First-principles data

formula & symmetry & case & theory & remark & result & measured \\
\hline
CoAl3 & No. 136 & (100)-oriented surface, 6.2 Å thick layer & HSE & - & work function 4.29 eV & - \\
Sc4InAl & P-6m2 & - & MACE-MPA-0 (machine-learned potential) & - & formation energy -0.36 eV per atom & - \\
LiNbO3-type ZnTiO3 & R3c & Mn substituting for Zn, 12.5% Mn & GGA-PBEsol & - & net spin moment of the cell 5.001 μB; largest spin moment on one atom 4.231 μB & - \\
In5GaP4As2 & No. 115 & Mg atom occupying an In lattice site (next to 2 As and 2 P), 1 of 10 replaced & HSE & doubtful: it includes the strain energy of another functional's geometry & substitution energy 0.40 eV & - \\
Cd2SnGeP4 & No. 82 & (100)-oriented surface, 11.6 Å thick layer & r²SCAN & - & surface energy 0.80 J/m² & - \\
SrInClBr2 & No. 11 & - & GGA-PBEsol & - & mean electron effective mass 0.96 electron masses & - \\
ordered ZrW0.5Mo1.5 & No. 166 & Nb atom occupying a W lattice site, 1 of 4 replaced & r2SCAN+SOC & - & density of states within about 0.4 eV of the Fermi level 0.592 states/eV per atom & - \\
TaMo4S10 & No. 8 & - & r2SCAN+D3(BJ) & - & lattice constant a 12.23 Å; lattice constant b 3.213 Å; lattice constant c 14.31 Å & - \\
InSiS3 & - & sheet & GGA-PBEsol & - & mean electron effective mass 0.27 electron masses & - \\
Sc4AgZn2Al & No. 166 & neutral vacant Zn site, vs. pure elements, 32 atoms/cell & r²SCAN & - & formation energy 1.69 eV & - \\
Ti6Rh7Al16 & Fm-3m & Nb substituting for Ti, 1 in 6 & GGA-PBEsol & - & density of states within about 0.4 eV of the Fermi level 0.461 states/eV per atom & - \\
Hf4Co2Ni2SiGe7 & No. 8 & - & SevenNet-l3i5 (machine-learned potential) & - & bulk modulus 116 GPa & - \\
Mn3Al10 & P63/mmc & - & LDA & - & density of states within about 0.4 eV of the Fermi level 0.578 states/eV per atom; spin polarisation near the Fermi level 3.96 %; largest spin moment on one atom 0.527 μB & - \\
cubic aluminium antimonide & - & Pb atom occupying an Al lattice site, 1 of 27 replaced & PET-OMat-S (machine-learned potential) & - & substitution energy 1.01 eV & - \\
TiNbPdZn & No. 99 & - & HISS & - & density of states within about 0.4 eV of the Fermi level 0.500 states/eV per atom & - \\
ZrIr2Cu & No. 123 & neutral vacant Zr site, 32 atoms/cell & GGA-PBEsol & - & density of states within about 0.4 eV of the Fermi level 0.810 states/eV per atom & - \\
PdCo2Ge2 & P4/mbm & (101) surface, 8.8 Å film & GGA-PBEsol & - & net magnetic moment 0.09 μB per atom & - \\
Au2MgGeS3Se & No. 8 & - & HSE & - & theoretical band gap 1.44 eV & - \\
SrRhZn & No. 129 & - & GGA-PBEsol & - & bulk modulus 38 GPa & - \\
ErRu2Si2 & No. 139 & - & HSE & - & density of states within about 0.2 eV of the Fermi level 0.368 states/eV per atom; spin polarisation near the Fermi level -4.20 %; largest spin moment on one atom 3.036 μB & ordered moment = 6.6 μB (for Er) \\
Ca2Pt7CuP3 & I-4m2 & neutral Cu interstitial, 26-atom cell, from the pure elements & PET-OMAD-S (machine-learned potential) & - & formation energy 0.46 eV & - \\
delafossite silver aluminum oxide & No. 166 & Cr atom occupying an Ag lattice site, 7.69% Cr-doped & r²SCAN & doubtful & largest spin moment on one atom 3.463 μB & - \\
ScTiCu4GaAl & No. 123 & Ge atom occupying an Al lattice site, 1 of 4 replaced & r²SCAN & - & substitution energy 0.73 eV & - \\
TiNiSi4 & No. 12 & neutral Si-on-Ni antisite defect, vs. pure elements, 36 atoms/cell & LDA & doubtful: it includes the strain energy of another functional's geometry & formation energy 3.02 eV & - \\
InBiS2 & - & (100) slab, thickness: approx. 12 Å, indexing: ordered cell, substitution: O for outermost S & GGA-PBEsol & - & density of states within about 0.2 eV of the Fermi level 0.162 states/eV per atom & - \\
barium indium oxide & No. 123 & - & GGA-PBEsol & - & elastic constant C13 59.08 GPa; elastic constant C33 128.9 GPa; elastic constant C44 36.92 GPa; Poisson's ratio (Hill average) 0.375 & - \\
InGa3N2As2 & No. 160 & P atom occupying a N lattice site (next to 3 Ga and 1 In), 1 of 8 replaced & LDA & doubtful: it includes the strain energy of another functional's geometry & substitution energy -0.43 eV & - \\
wurtzite-stannite CZSiS & - & Bi atom occupying a Zn lattice site, 1 of 4 replaced & LDA & - & theoretical gap between filled and empty levels 0.057 eV & - \\
CaLaRh2Sn4 & No. 2 & - & r2SCAN+D3(BJ) & - & volume 22.6 Å³ per atom & - \\
TiMoSe4 & No. 12 & two-dimensional structure, 2 monolayers & r2SCAN+rVV10 & - & work function 5.86 eV & - \\
ThPt2B2C & No. 139 & (100)-oriented surface, 5.7 Å thick layer & SOGGA & doubtful: it includes the strain energy of another functional's geometry & surface energy 2.41 J/m² & - \\
Zr4Al & No. 87 & (001)-oriented surface, 8.5 Å thick layer & r2SCAN+rVV10 & doubtful: it includes the strain energy of another functional's geometry & surface energy 1.78 J/m² & - \\